formula, space group, case, method, remark, result, measured
amorphous SiO2 with 4.1 Si-CH3 per nm², -, "recoil ejection of Si(CH3)2 from the surface, surface-normal impulse toward the vacuum on all of Si(CH₃)₂, linked to the slab by 2 Si–O bonds, its Si located 2.64 Å below the uppermost atom, 1.45 nm² cell at 0 K", r2SCAN, not checked against measurements; a learned potential made the glass, energy to remove a neutral Si(CH₃)₂ fragment to infinity without any relaxation 11.09 eV, -
a-InGaZnO₄ cooled at a rate of 3 × 10¹² K/s, -, "Zn atom (bonded to 4 O at 1.91 to 2.12 Å), undefected host, quenched structure no. 7", r²SCAN with semicore states, "such values missed their lab check; a learned potential made the glass; the sign means little, as η is near 1", ⁶⁷Zn quadrupolar coupling constant C_Q 23.7 MHz, -
gaseous GeCl3, -, name: trichlorogermyl radical, ωB97X-D3(BJ), -, center-to-ligand Ge-Cl separation 2.140 angstrom; θ_Cl-Ge-Cl 108 deg, -
aqueous reaction between the HF₂⁻ anion and Si(OH)F₂-CH₂SiH₃ (a cluster analogue of SiC or SiCO) that breaks the Si–C linkage, -, "3 additional explicit H₂O, etchant at 1 mol L⁻¹, associative reaction path", ωB97M-V/SMD//B3LYP-D4, this method missed its lab check, "Gibbs free energy of the reactant complex relative to the separated reactants at 25 °C 15.3 kJ/mol; Gibbs energy of the first transition state relative to the separated reactants (Si-F forms and Si-O forms, 25 °C) 79.5 kJ/mol; free energy of intermediate 1 (adduct) at 25 °C with respect to the separated reactants 38.4 kJ/mol; ΔG‡ of the second TS (Si–O scission with H transfer, 25 °C) measured from the separated reactants 78.1 kJ/mol; G_rel of intermediate 2 (adduct, 25 °C, reference: reactants at infinite separation) 20.9 kJ/mol; TS3 free energy referenced to the free reactants (Si-F bond making, 25 °C) 56.5 kJ/mol", -
amorphous Ta₂O₅ with 4.7 OH per 100 Å² of surface, -, "reaction O-H* + MoO2Cl2 → O-MoO2Cl* + HCl at a full inhibitor layer of butanethiol (bound by BuSH + OH* → C4H9S* + H2O; 3.1 per nm²), less one molecule per cell,, in-plane cell area 1.27 nm², pressure of the gas 10 Pa", transition-state theory on optB88-vdW//r²SCAN+rVV10, not checked against measurements; an unconfirmed saddle; one patch of a glass that a learned potential made; the slab has a lower form; with estimated vibrations, "activation energy of the reaction from the adsorbed state, from the local Arrhenius slope at 400 °C 0.54 eV; log10 k_fwd (k_fwd in s⁻¹, adsorbed reactant) at 400 °C 9.2; decadic logarithm of the reverse reaction rate constant, k in s⁻¹, at 400 °C 12.3; log10 of the reaction probability at 400 °C -1.0", -
gas-phase reaction HN(CH3)2 + Si(NH2)(OSiH3)3 → NH3 + Si(OSiH3)3(N(CH3)2), -, second reactant: a molecular model of an amino group on oxide; surface modeled: silicon oxynitride, r²SCAN-D4//ωB97X-D3(BJ), "not checked against measurements; part of the path wasn't followed, so the barrier may be higher", "ΔH‡ (298 K, singlet path, vs. separated reactants) 77.5 kJ/mol", -
Pt₂Si (diplatinum silicide), "I4/mmm, #139", "(100) slab, axes: 4.0 × 4.0 × 6.0 Å", r²SCAN+rVV10//rev-vdW-DF2, not checked against measurements, work function Φ 5.33 eV, Pt2Si (I4/mmm): work function = 5.6 eV (approximate mid-value of reported values)
MIM structure with a monoclinic ZrO₂(010) dielectric and TiN(001) electrodes, -, Zr atom (bonded to 6 O at 2.05 to 2.21 Å; 3.5 Å into the monoclinic ZrO2(010) from the electrode's outer plane) in a stack, r²SCAN ΔSCF, "atoms' shifts narrowly missed their lab check; one small model of the interface; the stack has a lower, rebuilt form; the stack's own moments are left out; a final state screened by an electron from the metal, up to 1 eV under the poorly screened one; the oxide's binding energies are probably too high", "ΔBE (Zr 3d, Fermi-referenced solid minus vacuum-referenced ZrF₄ gas) -9.07 eV", -
baddeleyite-type hafnium oxide, -, "interstitial Rh (Rhᵢ), net spin moment: 1 μB for charge 0, 0 μB for charge -1", DD-r²SCAN, "one charge is never the lowest (negative U); a lower electronic state was found; one vibration describes it poorly; such barriers missed their lab check, and real ones can be far lower", "classical e⁻ capture barrier (CCD curve crossing, q_initial = 0) 0.00 eV; Marcus barrier height for electron trapping at the defect with charge 0 0.01 eV", -
asymmetric 27.8° grain boundary (2 -8 7)/(-10 4 1) (Σ13) in fluorite PtAl2, -, -, r2SCAN, may depend on the cell's size, "largest void radius, taken to atomic centers with no atomic radius subtracted 2.61 angstrom", -
amorphous In-Ga-Zn oxide (In:Ga:Zn = 4:2:3), -, "Ga atom (neighbours O at 1.83, 1.84 and 1.87 Å; H at 1.64 Å; nearest metal Ga at 3.18 Å; 1.64 Å from the defect) at an O vacancy holding one H (charge +1; as H on metal; the missing O was bonded to 2 In and 2 Ga; nearest metals Ga at 1.8 Å, Ga at 2.1 Å, In at 2.5 Å, In at 2.5 Å and Zn at 3.2 Å)", r2SCAN, such values missed their lab check; a learned potential made the glass, quadrupole interaction constant C_Q of the ⁷¹Ga nucleus 22.0 MHz; asymmetry ηQ of the quadrupole coupling tensor 0.45, -
gas-phase dissociative electron attachment e⁻ + SiEt3 → SiEt2 + C2H5⁻, -, -, ωB97M-V//ωB97X-D3(BJ), not checked against measurements, 0 K thermochemical threshold energy 2.64 eV, -